{"compound": "Li₂B₂STe₂Se", "space_group": "No. 5", "method": "DFT (r2SCAN)", "formation energy [eV per atom]": -0.51}
{"compound": "HfZr5C3N3", "space_group": "P3m1", "method": "DFT-LDA", "remark": "doubtful: it includes the strain energy of another functional's geometry", "formation energy [eV per atom]": -1.43}
{"compound": "InRu₃Sc₂", "space_group": "No. 65", "method": "rev-vdW-DF2", "formation energy [eV per atom]": -0.35}
{"compound": "V₂NbSi", "space_group": "No. 40", "method": "hybrid DFT (HSE06)", "remark": "doubtful: it includes the strain energy of another functional's geometry", "formation energy [eV per atom]": -0.46}
{"compound": "Li₉NS₃", "space_group": "No. 221", "method": "DFT (PBEsol)", "formation energy [eV per atom]": -1.08}
{"compound": "TiSe", "space_group": "No. 62", "measured": "TiSe (phase not stated): formation enthalpy -222 kJ/mol (298.15 K, provisional value, uncertainty 42 kJ/mol, phase homogeneity range uncertain, calorimetry)", "method": "optB86b-vdW", "formation energy [eV per atom]": -1.19}
{"compound": "AlIr₂Ti", "space_group": "No. 225", "method": "DFT (PBEsol)", "formation energy [eV per atom]": -0.88}
{"compound": "InTi₂N", "space_group": "No. 194", "method": "DFT (PBEsol)", "formation energy [eV per atom]": -1.22}
{"compound": "ordered In₀.₅Al₀.₅Sb", "space_group": "No. 160", "method": "SevenNet-l3i5 (machine-learned potential)", "formation energy [eV per atom]": -0.13}
{"compound": "Ga₂AuZr", "space_group": "No. 123", "method": "DFT (PBEsol)", "formation energy [eV per atom]": -0.59}
{"compound": "Nb4Ta3Mo2", "space_group": "P-3m1", "method": "MACE-MPA-0 (machine-learned potential)", "formation energy [eV per atom]": -0.04}
{"compound": "KAlGe", "space_group": "P-6m2", "method": "RPA@r2SCAN", "formation energy [eV per atom]": -0.23}
{"compound": "GaCu₂BO₄", "space_group": "No. 82", "method": "DFT (PBEsol)", "formation energy [eV per atom]": -1.38}
{"compound": "ZnV₃", "space_group": "No. 123", "method": "DFT (PBEsol)", "formation energy [eV per atom]": -0.01}
{"compound": "LaPt", "space_group": "Cmcm", "measured": "formation enthalpy -199 kJ/mol (298 K, high temperature calorimetry)", "method": "PET-OMat-S (machine-learned potential)", "formation energy [eV per atom]": -1.18}
{"compound": "ZnCoSi", "space_group": "No. 11", "method": "SevenNet-0 (machine-learned potential)", "formation energy [eV per atom]": -0.32}
{"compound": "BeK₄P₂", "space_group": "No. 166", "method": "r2SCAN+D3(BJ)-ATM", "formation energy [eV per atom]": -0.52}
{"compound": "PbCdSn2Te3Se", "space_group": "Pmmm", "method": "DFT (r2SCAN)", "formation energy [eV per atom]": -0.39}
{"compound": "SrCaZn2Cl8", "space_group": "I-4", "method": "optB88-vdW", "formation energy [eV per atom]": -2.07}
{"compound": "HfSi", "space_group": "No. 194", "measured": "HfSi (Pnma): formation enthalpy -34 kcal/mol, or -0.737 eV/atom (298 K, listed as formation energy)", "method": "r2SCAN-L", "remark": "doubtful: it includes the strain energy of another functional's geometry", "formation energy [eV per atom]": -0.18}
{"compound": "Co4Ni2AlIn5", "space_group": "I4/mmm", "method": "DFT (PBEsol)", "formation energy [eV per atom]": -0.05}
{"compound": "SnAgSc", "space_group": "No. 38", "method": "DFT (r2SCAN)", "formation energy [eV per atom]": -0.44}
{"compound": "Ca4La4IrRu", "space_group": "I4/mmm", "method": "AM05", "remark": "doubtful: it includes the strain energy of another functional's geometry", "formation energy [eV per atom]": -0.15}
{"compound": "La4NAsSb2", "space_group": "P2/m", "method": "PET-OMAD-S (machine-learned potential)", "formation energy [eV per atom]": -1.12}
{"compound": "Ti3LiAl2", "space_group": "Cmmm", "method": "DFT (PBEsol)", "formation energy [eV per atom]": -0.15}
{"compound": "SnAuV₄C₂", "space_group": "No. 187", "method": "DFT (PBEsol)", "formation energy [eV per atom]": -0.43}
{"compound": "In₄PtPd₃", "space_group": "No. 6", "method": "DFT (r2SCAN)", "formation energy [eV per atom]": -0.56}
{"compound": "ZnSiSe₃", "space_group": "No. 148", "method": "rev-vdW-DF2", "formation energy [eV per atom]": -0.36}
{"compound": "ordered TaGe₀.₇₅Sn₀.₂₅", "space_group": "No. 6", "method": "DFT (r2SCAN)", "formation energy [eV per atom]": 0.20}
{"compound": "GaAlIn₂Se₄", "space_group": "No. 121", "method": "DFT (PBEsol)", "formation energy [eV per atom]": -0.56}
{"compound": "Rh₄W", "space_group": "No. 87", "method": "rMS-RPBEl", "formation energy [eV per atom]": -0.16}
{"compound": "RuCaO₄F", "space_group": "No. 12", "method": "DFT (PBEsol)", "formation energy [eV per atom]": -1.72}